Relaxed structures from a DFT study of the aqueous oxidation of the Si-Si bond of SiF3-SiH2CH3 (a cluster model of carbon-doped silicon) by H2O2; 3 further explicit waters, multistep oxidation

They can include metastable forms and fragments. Learned potentials proposed many of the starting structures.

The reactants' complex (1 C, 3 F, 13 H, 5 O and 2 Si atoms, singlet), relaxed in B3LYP-D4 in a continuum of water:
24
pbc="F F F"
C -1.822 -1.073 -2.862
Si -1.158 -2.161 -1.499
Si -1.402 -1.095 0.562
F -0.171 -1.12 1.598
F -1.952 0.418 0.536
F -2.558 -1.84 1.421
O 0.547 0.178 -0.825
O 0.521 1.605 -1.006
O 2.239 1.218 2.635
O -0.018 2.432 1.55
O 2.85 -0.239 0.416
H -2.887 -0.849 -2.688
H -1.732 -1.588 -3.831
H -1.266 -0.125 -2.911
H 0.272 -2.518 -1.658
H -1.941 -3.422 -1.392
H 1.446 0.012 -0.408
H -0.89 2.077 1.792
H 1.99 0.666 3.392
H 1.402 1.647 2.343
H 0.289 1.943 -0.103
H -0.083 3.389 1.695
H 2.707 0.276 1.252
H 3.619 0.17 -0.009

The products' complex (1 C, 3 F, 13 H, 5 O and 2 Si atoms, singlet), relaxed in B3LYP-D4 in a continuum of water:
24
pbc="F F F"
C 0.337 0.509 2.089
Si -0.444 -1.164 2.306
Si -0.511 -2.186 -0.598
F 0.557 -3.475 -0.873
F -1.757 -3.132 -1.087
F -1.636 -0.885 -0.444
O -1.889 1.778 -0.822
O -0.15 -2.146 1.008
O 2.256 2.276 -0.525
O 0.324 -1.241 -1.718
O 0.353 1.307 -1.972
H 1.426 0.408 1.949
H 0.161 1.129 2.984
H -0.083 1.032 1.216
H -1.908 -1.041 2.533
H 0.142 -1.86 3.48
H -2.616 2.009 -1.422
H 2.269 1.847 0.347
H 3.136 2.11 -0.9
H -0.534 1.609 -1.555
H 1.102 -1.673 -2.101
H 1.114 1.678 -1.399
H -2.01 0.827 -0.613
H 0.361 0.285 -1.883

An intermediate (1 C, 3 F, 13 H, 5 O and 2 Si atoms, singlet), relaxed in B3LYP-D4 in a continuum of water:
24
pbc="F F F"
C 0.177 1.741 -1.467
Si -0.772 0.157 -1.816
Si -2.167 -0.346 0.019
F -3.203 0.928 -0.437
F -1.984 0.335 1.52
F -3.419 -1.405 0.043
O -1.001 -1.664 0.453
O -1.346 -2.428 1.652
O 0.591 1.169 2.377
O 1.356 -0.982 1.191
O 2.962 -0.54 -0.779
H -0.516 2.571 -1.252
H 0.801 2.024 -2.33
H 0.833 1.607 -0.593
H -1.648 0.334 -3.009
H 0.184 -0.936 -2.143
H 0.447 -1.289 0.821
H -1.604 -3.284 1.268
H -0.363 1.087 2.187
H 0.871 1.977 1.917
H 1.988 -0.792 0.41
H 1.153 -0.098 1.669
H 2.772 0.312 -1.207
H 3.888 -0.477 -0.493

An intermediate (1 C, 3 F, 13 H, 5 O and 2 Si atoms, singlet), relaxed in B3LYP-D4 in a continuum of water:
24
pbc="F F F"
C 1.689 2.222 -1.405
Si 1.952 0.487 -2.056
Si 0.982 -1.235 -0.798
F 1.421 -2.411 -1.924
F 1.722 -2.037 0.418
F -0.61 -1.647 -0.92
O -2.922 -1.662 0.703
O -2.901 -0.47 1.509
O -0.587 -1.001 2.859
O -1.613 1.512 0.052
O 0.458 0.005 0.588
H 2.174 2.958 -2.067
H 2.116 2.327 -0.396
H 0.616 2.46 -1.351
H 1.416 0.355 -3.44
H 3.405 0.164 -2.122
H -2.156 -1.545 0.101
H -2.149 -0.644 2.134
H -2.239 0.894 0.495
H -0.431 -1.943 3.039
H -0.367 -0.539 3.684
H -1.858 1.498 -0.887
H 0.16 -0.399 1.451
H -0.279 0.65 0.332
